Simulation summary

| Formula | Case | Theory | Remark | Segregation energy from a substitutional site in bulk WSi2 (negative if bound) (most stable site) [eV] |
|---|---|---|---|---|
| W-site Al at the symmetric tilt grain boundary with (112) boundary plane and [1-10] tilt axis in C11b WSi2 | 1 solute atom per 0.82 nm² | PBEsol | not checked against measurements | -1.33 |